DFT results

## Ge4SSe2Te, P substituting for Se (site 1 of 2) in a sheet, 1 in 8
r²SCAN results
remark: doubtful: it relaxed to a cell whose proportions differ from the given one's by over 8%
M_tot per cell: 0.500 μB
max. atomic spin moment ms: 0.065 μB

## Ga2InTeSe2 (P3m1, #156), Te-site Bi (site 2 of 2), 1-in-8 replacement
r²SCAN+D3(BJ) results
energy of substitution: 1.58 eV

## ZnPt9La3B2 (P-3m1, #164), B-site N, 1-in-4 replacement
r²SCAN results
density of states N(E) averaged over approximately EF ± 0.4 eV: 0.240 states/eV per atom

## manganese(IV) oxide(110) slab (I4/m, #87), slab thickness = 13.7 Å
HSE results
remark: not the ground state
computed electronic band gap: 1.65 eV
experimental value: bulk MnO2 (α, I4/m): band gap = 1.3 eV